Simulation summary

| Crystal | Space group | Case | Method | Remark | [2-1-10] lateral strain at a longitudinal tensile strain of 10% [%] | [2-1-10] lateral strain at a longitudinal tensile strain of 12.5% [%] |
|---|---|---|---|---|---|---|
| elemental ruthenium | P63/mmc | ordered substitutional alloy with S occupying 1/16 of the Ru sites, neutral Ru15S cell of symmetry Pm, in tension along [0001], other stresses relaxed | r2SCAN meta-GGA | the cell distorts with no load, and only one orientation of that was followed | -1.9 | -3.3 |